crystal & space group & theory & remark & mixing energy relative to K$_{3}$RbAg$_{2}$Bi$_{2}$ and Na$_{3}$RbAg$_{2}$Bi$_{2}$ in the Pm structure [meV atom⁻¹] \\
\hline
monoclinic KNa$_{2}$RbAg$_{2}$Bi$_{2}$ & #6 & r2SCAN & doubtful: the cell and its end members may not have kept one structure & 18.33 \\